Crystal  Space group  Method  Remark  Result
Al2SnS4  Cccm  r2SCAN meta-GGA  -  splitting of the top two valence bands 0.60 eV
AgFe2F8  C2/m  HSE06 hybrid DFT  -  computed smallest valence-to-conduction band separation at the same k-point 2.89 eV
PdPt2Ga6  P-3m1  r2SCAN meta-GGA  -  Pd 4d partial density of states at the Fermi level per eV per Pd atom 0.19; Pt 5d partial density of states at the Fermi level per eV per Pt atom 0.22; Ga 4s partial density of states at the Fermi level per eV per Ga atom 0.070; Ga 4p partial density of states at the Fermi level per eV per Ga atom 0.32
MgAuZn2  Pmmn  r2SCAN meta-GGA  -  Mg-site V_zz 0.66 ×10²¹ V/m²; Mg quadrupolar asymmetry parameter η_Q 0.26; size of the Mg NMR quadrupolar coupling C_Q 3.16 MHz; highest-frequency Mg NQR line 0.937 MHz; Zn-site V_zz 1.05 ×10²¹ V/m²; Zn quadrupolar asymmetry parameter η_Q 0.99
Cs2RbBr3  Immm  r²SCAN+rVV10  -  splitting of the top two valence bands 0.00 eV
monoclinic Li2TiO3  -  r2SCAN meta-GGA  -  elastic constant C46 25.6 GPa
MnFeRh14  P4/mmm  r2SCAN meta-GGA  -  minimum Rh–Rh interatomic distance 2.67 angstrom; first-neighbor distance r(Fe–Rh) 2.68 angstrom; first-neighbor distance r(Mn–Rh) 2.68 angstrom
CuMgVO4  Cmcm  HSE06 hybrid DFT  -  computed band-gap energy 2.6 eV
Ca3IrGa3  C2/m  r2SCAN meta-GGA  -  computed band gap with SOC 0.00 eV
Na4Tb3PuS8  R-3m  r2SCAN meta-GGA  -  electron DOS effective mass 10 m_0; effective density of states in the conduction band at 300 K 8.5e+20 per cm³; energy offset of the next same-spin conduction band 0.02 eV; density-of-states mass m_d* for holes 20 m_0; effective valence band density of states (300 K) 2.2e+21 per cm³; separation of the two highest valence bands in the VBM spin channel 0.14 eV
Y2MnNi3P4  P-4m2  r2SCAN meta-GGA  -  largest on-site spin moment (sphere-integrated) 3.19 Bohr magnetons
CoS  P4/nmm  r²SCAN + spin-orbit coupling  -  magnetocrystalline anisotropy K -0.59 MJ/m³; magnetocrystalline anisotropy (MCA) -0.12 meV per magnetic atom
Ta4GaC2  Cmcm  r2SCAN meta-GGA  -  Ga-site V_zz 1.45 ×10²¹ V/m²; Ga quadrupolar asymmetry parameter η_Q 0.22; size of the Ga NMR quadrupolar coupling C_Q 6.00 MHz; highest-frequency Ga NQR line 3.02 MHz; C-site V_zz -0.85 ×10²¹ V/m²; C quadrupolar asymmetry parameter η_Q 0.27
PdCu2Au9  P4/mmm  r2SCAN meta-GGA  -  first-neighbor distance r(Cu–Au) 2.81 angstrom; minimum Au–Au interatomic distance 2.83 angstrom; first-neighbor distance r(Pd–Au) 2.86 angstrom
VNi4Pt4  I4/mmm  r2SCAN meta-GGA  -  ⟨V_Bader⟩(V) 8.6 Å^3; ⟨V_Bader⟩(Ni) 10.4 Å^3; ⟨V_Bader⟩(Pt) 16.6 Å^3
Ti3IrO  Cmcm  r2SCAN meta-GGA  -  O-site V_zz -0.83 ×10²¹ V/m²; O quadrupolar asymmetry parameter η_Q 0.12; size of the O NMR quadrupolar coupling C_Q 0.514 MHz; highest-frequency O NQR line 0.154 MHz
PbAm3I8  P3m1  r²SCAN+rVV10  -  electron eff. mass (ab plane) 0.30 m_0
V5Se2S6  C2/m  r2SCAN meta-GGA  -  average net Bader charge per V atom 1.49 e; average net Bader charge per Se atom -0.82 e; average net Bader charge per S atom -0.96 e
Zn3Fe2O7  Cmc21  r²SCAN+U  -  elastic constant C44 64.8 GPa; elastic constant C55 68.7 GPa; elastic constant C66 73.7 GPa
C9H8CuN4O3  P-1  r²SCAN+rVV10  -  elastic constant C24 14.8 GPa; elastic constant C25 -1.1 GPa; elastic constant C26 1.5 GPa; elastic constant C34 14.0 GPa; elastic constant C35 -4.8 GPa; elastic constant C36 -2.0 GPa
Rb5Ce2F12  C2/m  r²SCAN+U  -  total magnetic moment per atom 0.1 Bohr magnetons per atom
Tl3Sm2BiSe6  C2/m  r²SCAN+rVV10  4f levels left out  energy above the convex hull 3 meV atom⁻¹; ρ 7.47 g/cm³; formation enthalpy with spin-orbit coupling -1.179 eV/atom
Rb2KPaS4  P2/m  r²SCAN+rVV10  -  occupied Pa 5f band center relative to the valence band maximum -0.98 eV; 3p orbital population per S atom (occupied states) 4.8; occupied S 3p band center relative to the valence band maximum -1.38 eV
FePd4Pt3  Pmmn  r2SCAN meta-GGA  -  electronic DOS at the Fermi energy 0.79 per eV per atom